[PET-OMat-S (machine-learned potential)] Cu4As2S [P4/mmm]: lowest optical phonon at the zone centre (negative if imaginary) = -72.41 cm⁻¹